crystal	symmetry	method	result
Sr4MoO6	C2/c	r2SCAN+U	rms displacement at 298 K (O, a) 0.085 Å; rms displacement at 298 K (O, b) 0.092 Å; rms displacement at 298 K (O, c) 0.090 Å
EuVO4	I41/a	r2SCAN	rms displacement at 298 K (Eu, c) 0.066 Å; rms displacement at 298 K (Eu, perpendicular to c) 0.071 Å; rms displacement at 298 K (V, c) 0.073 Å; rms displacement at 298 K (V, perpendicular to c) 0.061 Å; rms displacement at 298 K (O, c) 0.088 Å; rms displacement at 298 K (O, perpendicular to c) 0.087 Å
SrCaVF6	P-31c	r2SCAN+U	rms displacement at 298 K (F, c) 0.147 Å; rms displacement at 298 K (F, perpendicular to c) 0.130 Å
Na2Zn(SO4)2·4H2O	P21/c	r2SCAN	rms displacement at 298 K (Na, a) 0.135 Å; rms displacement at 298 K (Na, b) 0.129 Å; rms displacement at 298 K (Na, c) 0.121 Å; rms displacement at 298 K (Zn, a) 0.113 Å; rms displacement at 298 K (Zn, b) 0.104 Å; rms displacement at 298 K (Zn, c) 0.101 Å
RaNb2O6	P21/c	r2SCAN	rms displacement at 298 K (O, a) 0.091 Å; rms displacement at 298 K (O, b) 0.090 Å; rms displacement at 298 K (O, c) 0.097 Å
Li5ReO6	C2/m	r2SCAN	rms displacement at 298 K (Li, a) 0.126 Å; rms displacement at 298 K (Li, b) 0.112 Å; rms displacement at 298 K (Li, c) 0.126 Å; rms displacement at 298 K (Re, a) 0.059 Å; rms displacement at 298 K (Re, b) 0.058 Å; rms displacement at 298 K (Re, c) 0.061 Å
Rb2ZnGeSe4	I-42m	r2SCAN+rVV10	rms displacement at 298 K (Se, c) 0.110 Å; rms displacement at 298 K (Se, perpendicular to c) 0.118 Å
PdSn	Pnma	r2SCAN	rms displacement at 298 K (Pd, a) 0.086 Å; rms displacement at 298 K (Pd, b) 0.090 Å; rms displacement at 298 K (Pd, c) 0.090 Å; rms displacement at 298 K (Sn, a) 0.084 Å; rms displacement at 298 K (Sn, b) 0.082 Å; rms displacement at 298 K (Sn, c) 0.088 Å
LiSr2SiO4F	P21/m	r2SCAN	rms displacement at 298 K (Si, a) 0.074 Å; rms displacement at 298 K (Si, b) 0.070 Å; rms displacement at 298 K (Si, c) 0.060 Å; rms displacement at 298 K (O, a) 0.118 Å; rms displacement at 298 K (O, b) 0.112 Å; rms displacement at 298 K (O, c) 0.096 Å
Ba2HfZrN4	P4mm	r2SCAN	rms displacement at 298 K (N, c) 0.094 Å; rms displacement at 298 K (N, perpendicular to c) 0.092 Å
Sr2MnGaO5	Ima2	r2SCAN+U	rms displacement at 298 K (Ga, a) 0.065 Å; rms displacement at 298 K (Ga, b) 0.075 Å; rms displacement at 298 K (Ga, c) 0.074 Å; rms displacement at 298 K (O, a) 0.089 Å; rms displacement at 298 K (O, b) 0.088 Å; rms displacement at 298 K (O, c) 0.086 Å
NiCoCrO4	P4122	r2SCAN+U	rms displacement at 298 K (Ni, c) 0.063 Å; rms displacement at 298 K (Ni, perpendicular to c) 0.064 Å; rms displacement at 298 K (Co, c) 0.061 Å; rms displacement at 298 K (Co, perpendicular to c) 0.071 Å; rms displacement at 298 K (Cr, c) 0.058 Å; rms displacement at 298 K (Cr, perpendicular to c) 0.061 Å
Na2MnGe2Se6	I4/mcm	r2SCAN+rVV10	rms displacement at 298 K (Na, c) 0.349 Å; rms displacement at 298 K (Na, perpendicular to c) 0.179 Å; rms displacement at 298 K (Mn, c) 0.105 Å; rms displacement at 298 K (Mn, perpendicular to c) 0.168 Å; rms displacement at 298 K (Ge, c) 0.104 Å; rms displacement at 298 K (Ge, perpendicular to c) 0.135 Å
Y2SiO4(CO3)	P-1	r2SCAN	rms displacement at 298 K (C, a) 0.070 Å; rms displacement at 298 K (C, b) 0.070 Å; rms displacement at 298 K (C, c) 0.072 Å; rms displacement at 298 K (O, a) 0.080 Å; rms displacement at 298 K (O, b) 0.085 Å; rms displacement at 298 K (O, c) 0.086 Å
ScGaTeO6	P-31c	r2SCAN	rms displacement at 298 K (O, c) 0.073 Å; rms displacement at 298 K (O, perpendicular to c) 0.069 Å
FeTh2S5	C2/c	r2SCAN	rms displacement at 298 K (S, a) 0.086 Å; rms displacement at 298 K (S, b) 0.094 Å; rms displacement at 298 K (S, c) 0.090 Å
Cs2Au2SnS4	Fddd	r2SCAN+rVV10	rms displacement at 298 K (Sn, a) 0.125 Å; rms displacement at 298 K (Sn, b) 0.129 Å; rms displacement at 298 K (Sn, c) 0.136 Å; rms displacement at 298 K (S, a) 0.136 Å; rms displacement at 298 K (S, b) 0.145 Å; rms displacement at 298 K (S, c) 0.157 Å
LiAgGa2Te4	I-4	r2SCAN+rVV10	rms displacement at 298 K (Te, c) 0.131 Å; rms displacement at 298 K (Te, perpendicular to c) 0.124 Å
CaW2O6	C2/m	r2SCAN+U	rms displacement at 298 K (O, a) 0.087 Å; rms displacement at 298 K (O, b) 0.088 Å; rms displacement at 298 K (O, c) 0.092 Å
CuGa5S8	P-42m	r2SCAN	rms displacement at 298 K (Cu, c) 0.114 Å; rms displacement at 298 K (Cu, perpendicular to c) 0.128 Å; rms displacement at 298 K (Ga, c) 0.095 Å; rms displacement at 298 K (Ga, perpendicular to c) 0.091 Å; rms displacement at 298 K (S, c) 0.092 Å; rms displacement at 298 K (S, perpendicular to c) 0.095 Å
brookite (TiO2)	-	r2SCAN	rms displacement at 298 K (Ti, a) 0.066 Å; rms displacement at 298 K (Ti, b) 0.069 Å; rms displacement at 298 K (Ti, c) 0.068 Å; rms displacement at 298 K (O, a) 0.071 Å; rms displacement at 298 K (O, b) 0.074 Å; rms displacement at 298 K (O, c) 0.075 Å
Ag2GaBO4	I-4	r2SCAN	rms displacement at 298 K (O, c) 0.107 Å; rms displacement at 298 K (O, perpendicular to c) 0.094 Å
MgSeO4	Pnma	r2SCAN	rms displacement at 298 K (O, a) 0.096 Å; rms displacement at 298 K (O, b) 0.093 Å; rms displacement at 298 K (O, c) 0.098 Å
FePdSbO6	P-31c	r2SCAN+U	rms displacement at 298 K (Fe, c) 0.065 Å; rms displacement at 298 K (Fe, perpendicular to c) 0.065 Å; rms displacement at 298 K (Pd, c) 0.055 Å; rms displacement at 298 K (Pd, perpendicular to c) 0.047 Å; rms displacement at 298 K (Sb, c) 0.061 Å; rms displacement at 298 K (Sb, perpendicular to c) 0.049 Å